DFT results

Task: estimate the the study of a defect (r2SCAN+rVV10, against HSE06's band edges) result for arsenic on the selenium site in NaLiSe (Pnma).
Answer: defect's formation energy in mid-gap, under the growth that favours it 0.55 eV